PET-OMAD-S (machine-learned potential) gives rhombohedral CdAlSbSe in R3m (remark: doubtful) a mean lattice thermal conductivity at 300 K of 7.054 W/(m K), a lattice thermal conductivity across the c axis at 300 K of 7.558 W/(m K), a lattice thermal conductivity along the c axis at 300 K of 6.046 W/(m K) and a mean lattice thermal conductivity at 300 K with a single isotope of each element of 7.172 W/(m K). DFT (PBEsol) predicts that orthorhombic Pb₂Sn₂Se₂STe in Pmmm has a formation energy of -0.44 eV per atom. DFT (PBEsol) gives triclinic WTiZrSnS₈ in P1̄ a lowest optical phonon at the zone centre (negative if imaginary) of 45.82 cm⁻¹. DFT (r2SCAN) gives tetragonal Mo₂IrRh in P4/mmm (+2.4% equibiaxial strain in (001), other strain components zero) (remark: doubtful: differences from other cells or methods may come from unequal k-meshes, smearings or other settings; without LO-TO splitting) a highest zone-center phonon frequency of 177 cm⁻¹. HSE03 gives orthorhombic sodium metatantalate in Cmmm a calculated smallest direct gap of 4.197 eV. Experiment gives NaTaO3 (orthorhombic, Pnma) a band gap of 4.1 eV (direct). r2SCAN+rVV10 gives Ge4SeS3 in Pm a density of 4.448 g/cm³, a mean distance to the nearest neighbour of 2.443 Å, a lattice constant a of 4.460 Å, a lattice constant b of 3.658 Å, a lattice constant c of 10.66 Å and a β of the conventional cell of 90.17 °. DFT (PBEsol) gives tetragonal K₄Na₃AgO₄ in I4̄2m a formation energy of -0.97 eV per atom. HISS gives tetragonal CuIn₃P₂Te₂ in P4̄m2 a mean electron effective mass of 0.10 electron masses. DFT (LDA) predicts that full-Heusler FeCo₂Ga (+0.75% strain applied along the [111] axis) has a net magnetic moment of 1.23 μB per atom. As measured, unstrained FeCo2Ga (Fm-3m) has a saturation moment per atom of 1.3 μB (low temperature compared to Tc, SQUID magnetometry). MS-PBEl predicts that tetragonal Hf₂TiNbN in P4/mmm has a density of states within about 0.2 eV of the Fermi level of 0.600 states/eV per atom. SevenNet-l3i5 (machine-learned potential) gives monoclinic In₆SbPTe₄ in C2/m a shear modulus (Hill average) of 17.51 GPa, a Young's modulus (Hill average) of 46.28 GPa, a Poisson's ratio (Hill average) of 0.321, a longitudinal speed of sound in a polycrystal of 3.196 km/s, a transverse speed of sound in a polycrystal of 1.640 km/s and an elastic Debye temperature of 178.5 K. PET-MAD-S 1.6+D3(BJ) (machine-learned potential) predicts that trigonal ZnAt₂ in P3̄m1 (remark: without LO-TO splitting) has a highest zone-center phonon frequency of 146 cm⁻¹. DFT (PBEsol) predicts that trigonal tribarium diantimonide in P3̄m1 (remark: doubtful: the gap is so narrow that the bands may be inverted) has a mean electron effective mass of 0.39 electron masses. MN12-L predicts that CuTa2Sb3 in P-4m2 (on the lattice of CuZr2Sb3) has a calculated band gap of 0.00 eV. hybrid DFT (HSE06) gives MgYSn2 in P4/mmm a density of states within about 0.2 eV of the Fermi level of 0.459 states/eV per atom and a mean Fermi velocity of 6.905 10⁵ m/s. DFT (PBEsol) predicts that cubic Ra₂LuBiO₆ in Fm3̄m has a shear modulus (Hill average) of 79.09 GPa, a Young's modulus (Hill average) of 196.9 GPa, a Poisson's ratio (Hill average) of 0.245, a longitudinal speed of sound in a polycrystal of 4.883 km/s and a transverse speed of sound in a polycrystal of 2.839 km/s. DFT (r2SCAN) gives Al4NP2As in P-4m2 (on the lattice of Ga4NP2As) a calculated smallest direct gap of 1.254 eV. hybrid DFT (HSE06) gives tetragonal Ba₄SbAs in P4/mmm an elastic constant C33 of 52.14 GPa, an elastic constant C44 of 8.26 GPa, a Poisson's ratio (Hill average) of 0.305, a longitudinal speed of sound in a polycrystal of 2.980 km/s, a transverse speed of sound in a polycrystal of 1.578 km/s and an elastic Debye temperature of 149.7 K. DFT (PBEsol) predicts that MgB2SeS3 in Cm (+0.75% biaxial strain in the (100) plane) has a volume of 17.7 Å³ per atom. hybrid DFT (HSE06) gives tetragonal carborundum in P4₂/mnm a calculated band gap of 3.03 eV. Experimentally, SiC (phase not stated) has a band gap of 2.3 eV (298 K, one of two polymorphs). hybrid DFT (HSE06) gives tetragonal ScAg₂Ga₂ in I4/mmm a formation energy of -0.24 eV per atom. HSE03 gives orthorhombic Sr₂TaNO₃ in Cmcm ((010)-plane biaxial strain: -3.6%) a calculated smallest direct gap of 1.585 eV. DFT (PBEsol) gives tetragonal CsC₂ in I4/mmm a volume of 27.8 Å³ per atom. HSE06+D3(BJ) gives orthorhombic LaIBr₂ in Cmc2₁ (-1% strain applied along the [100] axis) a calculated smallest direct gap of 3.542 eV, an energy relative to the unstrained cell of 0.529 meV/atom and a uniaxial stress, positive in tension of -0.522 GPa. EAM (force field) gives tetragonal PtAu₂Al in I4̄m2 (remark: doubtful: the cell is unstable against strain in DFT) a bulk modulus of 169 GPa. DFT (r2SCAN) gives L10 CoPt in P4/mmm (+1% strain applied along the [001] axis) (remark: without LO-TO splitting) a highest zone-center phonon frequency of 205 cm⁻¹. DFT (PBEsol) gives Fe6Al3VSi2 in Cmmm (+1.6% uniaxial strain along [001], other dimensions held) a lowest optical phonon at the zone centre (negative if imaginary) of 185.0 cm⁻¹. DFT (r2SCAN) predicts that tetragonal SbSO in I4/mmm (+2% strain along the [110] axis, no transverse cell relaxation) has a density of states within about 0.2 eV of the Fermi level of 0.075 states/eV per atom, an energy relative to the unstrained cell of 4.407 meV/atom and a uniaxial stress, positive in tension of 3.934 GPa. SevenNet-0 (machine-learned potential) predicts that monoclinic CuCd₂InSe₄ in Cm ((010)-plane biaxial strain: +2%) has an energy relative to the unstrained cell of 4.254 meV/atom and a mean in-plane stress, positive in tension of 1.245 GPa. hybrid DFT (HSE06) predicts that BaZrN2 in I-42d has a formation energy of -1.30 eV per atom. PET-OMAD-S (machine-learned potential) gives B2NP in P-4m2 (at 4 GPa) a volume of 8.5 Å³ per atom. HISS gives rhombohedral PbZn₃STe₃ in R3m a calculated smallest direct gap of 1.421 eV and a hole mass (harmonic mean over directions) of 0.336 m_e.